formula & space group & case & method & calculated E$_{g}$ (direct) [eV] \\
\hline
MgCd$_{2}$HgSTe$_{3}$ & No. 6 & lattice parameters set to MgZn$_{2}$HgSTe$_{3}$ values & MVS & 1.418 \\